First-principles data

r²SCAN predicts that barium tungstate (BaWO4) in No. 14 has an rms atomic displacement of barium per Cartesian direction at 298 K of 0.097 Å, an rms atomic displacement of tungsten per Cartesian direction at 298 K of 0.075 Å and an rms atomic displacement of oxygen per Cartesian direction at 298 K of 0.105 Å.
r²SCAN+U gives ZnNiF4 in No. 65 an rms atomic displacement of zinc per Cartesian direction at 298 K of 0.082 Å, an rms atomic displacement of nickel per Cartesian direction at 298 K of 0.075 Å and an rms atomic displacement of fluorine per Cartesian direction at 298 K of 0.101 Å.